{"formula": "Cl-covered Rh(100) at a coverage of 3.5 Cl atoms/nm², starting from the clean surface", "case": "removal of one surface atom as RhCl3(g), periodic surface cell, 1.15 nm² in area", "xc": "r2SCAN+rVV10", "remark": "not checked against measurements; an upper bound; its electronic state is in doubt", "energy cost of removal at the easiest site found, with any ligands abstracted from the surface [eV]": 8.54}
{"formula": "layered hexagonal (held flat) Zn0.67Mg0.33O with Al on 4.17% of the cation sites and compensating vacancies on 2.08% of the cation sites", "case": "stress-free, one quasi-random Zn29Mg16Al2O48 cell", "xc": "r2SCAN+rVV10", "V/N_cation [Å^3]": 21.97, "c/a ratio": 1.258}
{"formula": "an O vacancy with added S near the interface of amorphous La2O3 on amorphous SiO2", "case": "1.8 Å into the amorphous La2O3 from interface 1", "xc": "HSE", "remark": "one site in one model; the defect moves or rebonds away from this site; its depth differs with its charge", "net spin moment of the cell at charge +3 [μB]": 1, "shortest interatomic distance from the S atom to a bonded neighbour, O, charge state +3 [Å]": 1.580, "IAO charge of the S atom, charge state +3 [e]": 0.39, "max. Hirshfeld spin per atom (S, q = +3) [μB]": 0.59}
{"formula": "amorphous In-Ga-Zn oxide (In:Ga:Zn = 1:1:2)", "case": "In atom (bonded to 6 O at 2.11 to 2.39 Å), defect-free, quenched sample 7", "xc": "r2SCAN with semicore states", "remark": "such values missed their lab check, which had only other elements; a learned potential made the glass", "¹¹⁵In quadrupole coupling C_Q (eQV_zz/h) [MHz]": -135}
{"formula": "amorphous In-Ga-Zn-O (In:Ga:Zn = 1:3:6)", "case": "Ga atom (with a share of the trapped electrons; neighbours O at 1.87, 1.87 and 1.94 Å; nearest metal Zn at 2.53 Å; 1.7 Å from the defect) at an O vacancy holding one H (charge -1; as H on metal; the missing O was bonded to 1 Ga and 3 Zn; nearest metals Zn at 1.5 Å, Ga at 1.7 Å, Zn at 2.0 Å, Zn at 2.3 Å and Ga at 3.5 Å)", "xc": "LAK on r2SCAN geometries", "remark": "such values missed their lab check; a learned potential made the glass; metals trap two of the electrons, and in HSE06 such forms are almost never as stable as charge +1", "NQCC C_Q for Ga-71 [MHz]": 15.6, "quadrupole asymmetry parameter η": 0.42}
{"formula": "Si₀.₅Ge₀.₅(100)(2×1) surface with one hydrogen atom bonded to each end of every dimer", "case": "Zn atom (in CH3Zn; bonded to C, and to Ge of the surface) of reacted ZnMe2 (split into CH3Zn (on Ge) and CH3 (on Si)), adsorbate coverage of 0.82 per nm²", "xc": "r2SCAN ΔSCF on r2SCAN+rVV10 geometries", "remark": "not checked against measurements; one random arrangement of the alloy; other products may be lower", "core-level Zn 2p3/2 binding-energy shift (relative to Zn bonded to 2 C in gaseous ZnMe2) [eV]": -1.39, "initial-state part of the Zn 2p3/2 shift (relative to Zn bonded to 2 C in gaseous ZnMe2) [eV]": 0.77, "final-state (screening) part of the Zn 2p3/2 shift (relative to Zn bonded to 2 C in gaseous ZnMe2) [eV]": -2.16}
{"formula": "amorphous InGaO_x (In/Ga = 2/1)", "case": "O atom (bonded to 4 In; 2.93 Å from the defect) at interstitial H (charge -1; as H on metal; nearest metals In at 1.8 Å, In at 1.9 Å, In at 2.9 Å, In at 3.0 Å and Ga at 3.7 Å)", "xc": "r²SCAN", "remark": "not checked against measurements; a learned potential made the glass; usually not the lowest form at this charge; without the cell's charged background, about 0.2 eV higher per unit of positive charge; with the core hole its sign may differ", "O 1s binding energy shift in the initial-state approximation, relative to the O mean in the pristine film [eV]": -0.10, "O 1s binding energy shift without final-state effects, relative to the same atom in the absence of the defect [eV]": 0.01}
{"formula": "reaction of [Cd(C₂H₈N₂)(H₂O)₄]²⁺ with C₂H₈N₂ in water to give [Cd(C₂H₈N₂)₂(H₂O)₂]²⁺ and 2 H₂O", "case": "ligand, in any protonation state: ethylenediamine", "xc": "r2SCAN-D4/SMD//B3LYP-D4 with 12 explicit outer waters", "remark": "the same calculation in ωB97M-V/SMD missed its lab check; the method's mean absolute error on like measurements is 2.9 log units; a structure keeps a stray imaginary mode", "decadic logarithm of the complexation constant at 25 °C": 6.9}
{"formula": "uncovered (111) face of iridium", "case": "band of the symmetric Mo-F stretch of F bonded to Mo (one mode per cell) at the reacting site after the step MoF6 → MoF5* + F*, computational cell 1.0 nm² in area", "xc": "rev-vdW-DF2", "remark": "the product may have lower forms", "average length of the bonds undergoing the stretching vibration [Å]": 1.851}
{"formula": "an O vacancy with added 2 H near the interface of orthorhombic Hf0.5Zr0.5O2(100) on amorphous SiO2", "case": "1.8 Å into the orthorhombic Hf0.5Zr0.5O2 from interface 1", "xc": "HSE", "remark": "one site in one model; a metastable level; a nearby site is lower; a lower state of another sort isn't counted; this method missed its lab check", "Fermi energy, from the orthorhombic Hf₀.₅Zr₀.₅O₂ VBM, at which charge states +2 and +1 are equally stable [eV]": 4.62}
{"formula": "InP (indium phosphide)", "sg": "F4̄3m", "case": "ordered alloy with B substituting for 1 of 8 In atoms, electrically neutral F4̄3m cell of In₇BP₈, tensile test along [111], fully relaxed apart from the imposed strain", "xc": "RPBE", "remark": "not checked against measurements; the structure may change to another form before the highest stress; earlier instabilities weren't tested; the guest probably rearranges at a first, lower peak", "ideal tensile strength (a later, higher peak of the true stress) [GPa]": 7.80}
{"formula": "cubic yttrium oxide", "case": "zirconium dopant on an yttrium site adjacent to interstitial oxygen (Zr_Y–Oᵢ), charge state -2, C1 symmetry", "xc": "r²SCAN", "O-Zr bond distance at the defect site [Å]": 2.063, "total spin magnetic moment [μB]": 1}
{"formula": "F-43m ZnSe containing 6.9×10²⁰ cm⁻³ of Cl_Se defects (3.12% of Se sites)", "case": "non-SOC calculation, ordered array of neutral impurities, host at its undoped r2SCAN lattice constants", "xc": "HSE06 on r2SCAN geometries", "remark": "this method missed its lab check", "theoretical bandgap shift of the undoped host with the same number of added electrons and a uniform compensating background [eV]": -0.075}
{"formula": "β-ZrF₄(100) surface", "case": "top Zr atom (originally bonded to 6 F) carrying 3 dmae (the surface has 3 F fewer; dmae = 2-dimethylaminoethoxide), periodic surface cell, 1.54 nm² in area", "xc": "r2SCAN+rVV10", "remark": "a state may be metastable", "Bader charge of the Zr atom [e]": 2.76, "Σq_Bader over the ligands [e]": -1.53, "outward movement of the Zr atom [Å]": 0.32, "minimum bond length of the Zr atom to the surface [Å]": 2.10, "CN of Zr to the surface (remaining bonds, excluding ligands)": 4}
{"formula": "uncovered (110) face of molybdenum", "case": "band of the symmetric Mo-F stretch of F bonded to three Mo (one mode per cell) at the reacting site before the step F* + SiF3* → SiF4 (earlier: SiF4 dissociates at its bond to F), computational cell 1.1 nm² in area", "xc": "rev-vdW-DF2", "remark": "such values missed their lab check in r2SCAN+rVV10", "wave number (harmonic) [cm-1]": 398}
{"formula": "isolated Ag atom on a graphene sheet under 1.5% in-plane biaxial tensile strain", "xc": "r2SCAN+rVV10", "remark": "this method missed its lab check on barriers", "surface migration energy by the hopping mechanism, easiest direction [eV]": 0.001}
{"formula": "(OH + H)/Ge(100)-(2×1) (one pair per dimer, all OH on one side of the row)", "case": "surface O atom (bonded to Ge, and to Al of the adsorbate; level with the adsorbate-free surface's top heavy atom) beside the adsorbed product of the step O-H* + AlMe2(OiPr) → O-AlMe(OiPr)* + CH4, adsorbate coverage of 0.78 per nm²", "xc": "r2SCAN+rVV10", "remark": "the product may have lower forms", "bond length d(O-Ge) [Å]": 1.75, "interatomic distance of the O-Al bond (substrate to adsorbate) [Å]": 1.75}
{"formula": "wz-CdSe (P6_3mc) with I substituting on 6.25% of the Se sites, 1.1×10²¹ cm⁻³", "case": "without spin-orbit coupling, r2SCAN+rVV10 cell size and shape kept as before doping, periodically spaced neutral dopants", "xc": "r²SCAN", "remark": "not checked against measurements", "EF − E_CBM of the pure host at equal electron concentration with a homogeneous compensating background charge [eV]": 1.508}
{"formula": "(0001) face of 4H-SiC fully covered with OH, one on each surface Si atom", "case": "ordered monolayer of the aminosilane C15H33NSi (O-H* + R-SiMe2(NMe2) → O-SiMe2R* + HNMe2, R = undec-10-enyl)", "xc": "optB88-vdW on rev-vdW-DF2 geometries", "remark": "not checked against measurements; on the hexagonally stacked one of this polytype's two terraces; a small difference, which magnifies errors; at one density or more, the reference surface relaxed to a lower form", "reaction energy ΔEr per molecule inserted into the monolayer (from 2.04 to 2.44 molecules/nm², negative if downhill) [eV]": -0.7, "reaction energy ΔEr per molecule inserted into the monolayer (from 2.44 to 3.05 molecules/nm², negative if downhill) [eV]": -1.7}
{"formula": "one H atom on free-standing monolayer 1H-MoS₂ lacking two S atoms, one from each face and as near each other as possible", "case": "at the penetration transition state", "xc": "r2SCAN+rVV10", "highest harmonic normal-mode frequency of the guest with all host atoms fixed [cm-1]": 1826, "2nd largest harmonic wavenumber from the guest-only partial Hessian (sheet frozen) [cm-1]": 1746, "harmonic wavenumber of the guest with the sheet held still, 3rd highest mode, negative if imaginary [cm-1]": -697}
{"formula": "pristine monoclinic HfO₂(001)", "case": "surface Hf atom (bonded to 5 O, and to O of the adsorbate; 0.8 Å below the adsorbate-free surface's top heavy atom) beside intact adsorbed CO2, adsorbate coverage of 0.95 per nm²", "xc": "r2SCAN ΔSCF on r2SCAN+rVV10 geometries", "remark": "its lab check passed, but had no case like this; the surface is metastable, as it has a lower form; its calibration, in a metal, may not carry over; less sure for a transition metal in a compound", "Hf 4f7/2 BE (vs. E_vac of the adsorbate-free surface, one-point calibration to experiment) [eV]": 22.25}
{"formula": "amorphous InGaO_x (In/Ga = 1/2)", "case": "In atom (bonded to 5 O; 3.99 Å from the defect) at an O vacancy holding one H (charge +1; as H on metal; the missing O was bonded to 3 Ga; nearest metals Ga at 1.6 Å, Ga at 2.8 Å, Ga at 2.9 Å, In at 3.1 Å and Ga at 3.5 Å)", "xc": "LAK on r2SCAN geometries", "remark": "such values missed their lab check, which had only other elements; a learned potential made the glass; the sign means little, as η is near 1", "¹¹⁵In quadrupole coupling C_Q (eQV_zz/h) [MHz]": 300}
{"formula": "PH₃ adsorbate on a bare m-ZrO₂(001) slab", "case": "adsorbed as the whole molecule, 0.93 per square nanometre", "xc": "r2SCAN+rVV10", "remark": "not checked against measurements; the surface is metastable, as it has a lower form", "ΔE_ads (negative means binding) [eV]": -0.88}
{"formula": "Si₃Ge in the P-4m2 structure with 2.08% substitution of Si by O (7.5×10²⁰ cm⁻³)", "case": "ordered alloy, neutral dopants (periodic supercell), site neighbored by 2 Si and 2 Ge, pristine r2SCAN lattice, site symmetry mm2, spin-orbit coupling excluded", "xc": "HSE06 on r2SCAN geometries", "remark": "not checked against measurements", "theoretical host Eg without dopants [eV]": 0.907, "theoretical lowest unoccupied minus highest occupied band energy in the doped supercell over the k-point set [eV]": 0.541}
{"formula": "bilayer of MoSiGeN4 (N-Si-N-Mo-N-Ge-N from the bottom) on MoSiGeN4 (N-Ge-N-Mo-N-Si-N from the bottom) with its upper layer shifted 5/12 of the cell's long diagonal from AbBcBbA AcCbCcA stacking", "case": "sites lettered from the bottom, anions in capitals, AbBcBbA BaAcAaB is at 1/3", "xc": "r2SCAN+rVV10", "remark": "not checked against measurements", "energy relative to AbBcBbA BaAcAaB stacking [meV per unit cell]": 17.20, "perpendicular distance between facing atomic planes of neighbouring layers [Å]": 2.951}
{"formula": "single Y atom adsorbed on the bare (001) surface of W₂N in the tetragonal β-Mo₂N structure", "xc": "rev-vdW-DF2", "remark": "the same calculation in r2SCAN+rVV10 missed its lab check on metal adatoms; the surface is metastable, as it has a lower form", "adsorption energy referenced to the isolated gas-phase atom (negative if bound) [eV]": -4.963}
{"formula": "Ga vacancy near the interface between HfO₂ and GaN(0001)", "case": "depth 6.1 Å in GaN, interface 1 = Ga-polar (0001) GaN meeting HfO₂, 4 N nearest neighbours", "xc": "TASK", "remark": "one site in one model; not converged with the cell's size; an unsure charge correction; the same calculation in HSE06 missed its lab check", "trap energy ET − EV for the -1/-2 transition, with respect to the GaN valence band [eV]": 1.14, "trap energy ET − EV for the -2/-3 transition, with respect to the GaN valence band [eV]": 1.10}
{"formula": "entrance-channel complex of the gas-phase abstraction Hf(N(CH₃)₂)4 + CH₃ ⟶ Hf(CH₃NCH₂)(N(CH₃)₂)3 + CH₄", "case": "spin doublet", "xc": "ωB97M-V//ωB97X-D3(BJ)", "remark": "not checked against measurements", "H_rel (298 K, separated reactants as zero) [kJ mol⁻¹]": -9.4}
{"formula": "Ge-Ge + O complex at a regular bond near the GeO₂/Ge(001) interface", "case": "located in Ge, interface 1 at a distance of 1.1 Å", "xc": "HISS", "remark": "one site in one model; shallow levels aren't counted", "q for all EF within the Ge band gap [e]": 0.00}
{"formula": "parallel bilayer of MgCl2 in AbC CaB stacking", "case": "bottom-up stacking notation, uppercase anions", "xc": "LDA", "remark": "not checked against measurements", "bilayer energy minus that of the AbC AbC stacking sequence [meV per unit cell]": 35.42, "perpendicular distance between facing atomic planes of neighbouring layers [Å]": 3.549}
{"formula": "zinc-blende GaP", "sg": "F-43m", "case": "Ir on Ga's site, in the growth that favours it most, with chemical potentials relative to the elements of -0.95 eV for Ir and -0.28 eV for Ga", "xc": "r2SCAN with HSE06 band edges", "remark": "not checked against measurements", "E_form (EF at midgap) [eV]": 2.40}
{"formula": "the reactant complex of the gas-phase protolysis Ga(CH3O)2(CH3) + CH3OH → Ga(CH3O)3 + CH4", "case": "singlet", "xc": "ωB97M-V//ωB97X-D3(BJ)", "remark": "not checked against measurements", "H_rel (298 K, separated reactants as zero) [kJ mol⁻¹]": -67.3}